PBEsol+DMFT predicts that Mo substituting for Nb in CrNbCN in R3m (1 in 7) has a largest lasting moment of a d shell in the paramagnet of 1.904 μB and a largest instantaneous moment of a d shell of 2.527 μB.

hybrid DFT (HSE06) predicts that neutral nitrogen at an interstitial site in ZrV<sub>6</sub>Sn<sub>4</sub> in C2/m (33-atom cell) has a density of states within about 0.4 eV of the Fermi level of 0.411 states/eV per atom.

PET-OMat-S (machine-learned potential) predicts that Sr<sub>2</sub>As in I4/mmm has an energy of formation of -0.86 eV per atom.

r2SCAN+SOC gives the (010) surface of Sc3In2Se6 in C2/m (5.8 Å film) a density of states within about 0.2 eV of the Fermi level of 0.763 states/eV per atom.